With r2SCAN+rVV10, we obtain for C15H9Br2NO3 [P-1] a number of 2p electrons per nitrogen atom in filled states of 1.8, an occupied N 2p band center relative to the valence band maximum of -8.10 eV, a number of 4p electrons per bromine atom in filled states of 5.0 and an occupied Br 4p band center relative to the valence band maximum of -2.42 eV.

Calculations on C12H8O4Pb [C2/c] with r2SCAN+rVV10 shifted to the HSE06 gap yield a zero-frequency electronic refractive index of 2.04, a high-frequency dielectric constant ε_∞ of 4.14, an index of refraction at 589 nm of 2.24, a long-wavelength birefringence of 0.649, a birefringence value (Δn) at λ = 589 nm of 0.961 and a ν_d of 4.7.

With r2SCAN, we obtain for Co2Ga4Y3 [C2/m] a second-order elastic constant C46 of -0.3 GPa.

With r2SCAN with spin–orbit coupling, we obtain for TlCd2PaO6 [R3] a spin splitting ΔE_VB of 47 meV, a linear spin-splitting coefficient for holes of 0.29 eV Å and an energy separation of the spin-split conduction bands of 0.00 meV.